Crystal  System  Functional  Remark  Result
an O vacancy near the interface of orthorhombic HfO2(100) on amorphous SiO2  0.3 Å into the orthorhombic HfO2 from interface 2, at a site bonded to 2 Hf + 1 Si  DFT-HSE06  one site in one model; a nearby site is lower; a lower state of another sort isn't counted; this method missed its lab check  effective correlation energy U (charge 0) 2.70 eV
interstitial hydrogen close to the interface between Al₂SiO₅ and GaN(0001)  2.5 Å into the amorphous Al2SiO5 from interface 1, the Ga face, (0001), of GaN against Al2SiO5, bonded to 1 O at charge +1, bonded to 1 Al + 1 Si at charge -1  HISS  one site in one model; includes a wider rearrangement of the stack; the same calculation in HSE06 missed its lab check  effective correlation energy U (charge 0) -3.96 eV
Al vacancy near the interface of Si₃N₄ on the polar faces of Al₀.₂₅Ga₀.₇₅N  depth 5.8 Å into Al₀.₂₅Ga₀.₇₅N from interface 1 (metal-face Al₀.₂₅Ga₀.₇₅N(0001)/Si₃N₄ interface), bonded to 4 N  TASK  one site in one model; the same calculation in HSE06 missed its lab check  effective correlation energy U (charge -1) -0.07 eV
V_Ga close to the coherent Al₀.₂₅Ga₀.₇₅N/GaN(0001) heterointerface, Al₀.₂₅Ga₀.₇₅N strained to GaN  d = 6.1 Å into Al₀.₂₅Ga₀.₇₅N from interface 2, (0001̄) N-face of GaN abutting Al₀.₂₅Ga₀.₇₅N, NN: 4 N  DFT-r2SCAN  one site in one model; the same calculation in HSE06 missed its lab check  effective correlation energy U (charge -1) 0.36 eV; effective correlation energy U (charge -2) 0.39 eV
silicon vacancy near the interface of SiO₂ with the (001) surface of relaxed Si₀.₅Ge₀.₅  0.8 Å into the Si0.5Ge0.5 from interface 2, at a site bonded to 1 Ge + 2 O + 1 Si  DFT-r2SCAN  one site in one model; the defect moves or rebonds away from this site; the same calculation in HSE06 missed its lab check  effective correlation energy U (charge -1) 0.42 eV
interstitial O in amorphous Ga-Zn-O with an Ga/Zn atomic ratio of 2/1  at a site where it rests at charge 0 as a peroxide ion, with O bonded to Ga at 1.90 Å, and O bonded to Zn at 2.05 Å, Zn at 2.08 Å, Ga at 2.19 Å  DFT-HSE06  a learned potential made the glass; not checked against measurements, and a related check on crystals missed; a single hole may be bound too weakly; one site in one model; includes a lasting rearrangement of the glass  effective correlation energy U -0.54 eV
As vacancy near the pseudomorphic Al₀.₂₅Ga₀.₇₅As/GaAs(001) interface  6.4-Å depth into GaAs relative to interface 1, bonded to 4 Ga atoms  DFT-r2SCAN  one site in one model; the same calculation in HSE06 missed its lab check  effective correlation energy U (charge +2) -0.24 eV; effective correlation energy U (charge +1) 0.88 eV; effective correlation energy U (charge 0) -0.07 eV
interstitial H near the interface of SiO2 on relaxed Si0.25Ge0.75(001)  d = 1.0 Å into a-SiO₂ (interface 2), coordination 1 Ge + 1 Si for charge +1 and 1 Si for charge -1  DFT-HSE06  one site in one model; its depth differs with its charge; this method missed its lab check  effective correlation energy U (charge 0) -0.15 eV
oxygen vacancy (V_O) close to the interface between amorphous ZrO₂ and amorphous SiO₂  at a depth of 0.3 Å in amorphous SiO₂ from interface 2, with 1 Si and 2 Zr nearest neighbors  HISS  one site in one model; includes a wider rearrangement of the stack; the same calculation in HSE06 missed its lab check  effective correlation energy U (charge +1) -2.15 eV
interstitial O at the interfaces of SiO₂ with both polar surfaces of 4H-SiC  0.3 Å into 4H-SiC from interface 1, Si face (0001) of 4H-SiC against SiO₂, bonded to 1 C + 1 Si at charge 0 and to 2 Si at charge -2  DFT-HSE06  one site in one model; its rebonding leaves an atom further out short of a bond; the defect moves or rebonds away from this site; its depth differs with its charge; this method missed its lab check  effective correlation energy U (charge -1) -1.96 eV
an In dangling bond (backed by two P and one O) near the interface of HfO2 on In-terminated InP(001)  1.0 Å into the InP from interface 2, the lower cation-terminated (001) face of InP against HfO2  DFT-HSE06  one site in one model; the carrier is trapped on other atoms nearby; a charge may be bound only by the small cell; this method failed its lab check on Si and SiC  effective correlation energy U (charge 0) -0.16 eV
interstitial H defect in the near-interface region of a HfO₂/SiO₂/Si₀.₇₅Ge₀.₂₅(001) stack with the Si₀.₇₅Ge₀.₂₅ strained to match Si  0.6 Å into the amorphous SiO2 from interface 4, the lower (001) face of Si0.75Ge0.25 against SiO2, bonded to 2 Si at charge +1, bonded to 1 Si at charge -1  DFT-HSE06  one site in one model; its depth differs with its charge; this method missed its lab check  effective correlation energy U (charge 0) 0.50 eV
a Si vacancy near the interface of HfO2/SiO2 on Si(110)  6.5 Å into the Si from interface 4, the lower (110) face of Si against SiO2, at a site bonded to 4 Si  TASK  one site in one model; a nearby site is lower; a lower state of another sort isn't counted; the same calculation in HSE06 missed its lab check  effective correlation energy U (charge +1) 0.27 eV; effective correlation energy U (charge 0) 0.75 eV; effective correlation energy U (charge -1) 0.29 eV
O interstitial in amorphous In-Ga-Zn-O (In:Ga:Zn = 10:1:1)  where, in charge state 0, a peroxide bond joins an O lying 2.23 and 2.25 Å from two In atoms to an O lying 1.97 Å from Zn and 2.26 and 2.41 Å from two In atoms  HSE06 (relaxed in HSE06)  a learned potential made the glass; not checked against measurements, and a related check on crystals missed; one site in one model  effective correlation energy U -0.53 eV
N_O near the a-Al₂O₃/a-InGaZn₄O₇ interface  at a depth of 0.0 Å in amorphous Al₂O₃ from interface 1, with 2 Al and 2 Zn nearest neighbors  DFT-r2SCAN  one site in one model; not converged with the cell's size; the same calculation in HSE06 missed its lab check  effective correlation energy U (charge 0) -0.16 eV
interstitial O near the interface of HfO2/SiO2 on Si0.5Ge0.5(001) strained to Si  0.8 Å into the amorphous SiO2 from interface 1, the upper (001) face of Si0.5Ge0.5 against SiO2, bonded to 2 Si at charge 0, bonded to 2 Si at charge -2  TASK  one site in one model; includes a wider rearrangement of the stack; its rebonding leaves an atom further out short of a bond; not converged with the cell's size; its depth differs with its charge; the same calculation in HSE06 missed its lab check  effective correlation energy U (charge -1) -0.50 eV
near-interfacial V_Si center in an Al₂O₃-on-Si(001) stack  8.6 Å into the Si from interface 2, the lower (001) face of Si against Al2O3, at a site bonded to 4 Si  DFT-HSE06  one site in one model; a nearby site is lower; a lower state of another sort isn't counted; not converged with the cell's size; a broken-symmetry spin state; this method missed its lab check  effective correlation energy U (charge -1) 0.21 eV
interstitial O near the interface of SiO2 on Si0.75Ge0.25(001) strained to Si  0.8 Å into the Si0.75Ge0.25 from interface 2, bonded to 2 Si at charge 0, bonded to 2 Si at charge -2  HISS  one site in one model; its rebonding leaves an atom further out short of a bond; the same calculation in HSE06 missed its lab check  effective correlation energy U (charge -1) -3.99 eV
As_Ga point defect near the interface of a coherent In₀.₅Ga₀.₅As epilayer on InP(001)  8.1-Å depth into In₀.₅Ga₀.₅As relative to interface 1, bonded to 4 As atoms  DFT-r2SCAN  one site in one model; the same calculation in HSE06 missed its lab check  effective correlation energy U (charge +1) 0.30 eV; effective correlation energy U (charge 0) 0.88 eV
a-In₂O₃:O_i  at the position where it settles into a peroxide moiety at charge 0, one O threefold coordinated by In at 2.17, 2.46 and 2.46 Å, the other twofold at 2.12 and 2.22 Å  HSE06 (relaxed in HSE06)  a learned potential made the glass; not checked against measurements, and a related check on crystals missed; one site in one model; may include the glass's own relaxation; includes a lasting rearrangement of the glass  effective correlation energy U -0.54 eV
O_i near the a-Al₂O₃/a-SiO₂ interface  in SiO₂ (amorphous), d = 0.7 Å from interface 2, bonded neighbours 1 Al + 1 Si and 1 Al + 1 Si in charge states +1 and -2, respectively  DFT-r2SCAN  one site in one model; the defect moves or rebonds away from this site; its depth differs with its charge; the same calculation in HSE06 missed its lab check  effective correlation energy U (charge 0) 1.44 eV; effective correlation energy U (charge -1) 0.63 eV
interstitial O near the interface of amorphous HfO2 on amorphous InGa3Zn2O8  3.4 Å into the amorphous HfO2 from interface 2, bonded to 2 Hf + 1 O at charge +2, bonded to 3 Hf at charge -2  DFT-HSE06  one site in one model; includes a wider rearrangement of the stack; the defect moves or rebonds away from this site; not converged with the cell's size; its depth differs with its charge; this method missed its lab check  effective correlation energy U (charge 0) 0.21 eV
interstitial O in amorphous Ga-Zn-O with an Ga/Zn atomic ratio of 1/2  at a site where it rests at charge 0 as a peroxide ion, with O bonded to Zn at 1.97 Å, Ga at 2.21 Å, Zn at 2.24 Å, and O bonded to Zn at 1.93 Å, Zn at 2.00 Å  DD-PBE0  a learned potential made the glass; not checked against measurements, and a related check on crystals missed; a single hole may be bound too weakly; one site in one model; includes a lasting rearrangement of the glass; a lower form of another sort isn't counted  effective correlation energy U -1.53 eV
C interstitial near the Al₂O₃/4H-SiC(0001) interface  d = 5.4 Å into 4H-SiC, interface 2, 4H-SiC (0001̄) (C face)/Al₂O₃, q = +2: bonded to 1 C + 2 Si, q = -2: bonded to 4 Si  TASK  one site in one model; its depth differs with its charge; the same calculation in HSE06 missed its lab check  effective correlation energy U (charge +1) 0.66 eV; effective correlation energy U (charge 0) 0.94 eV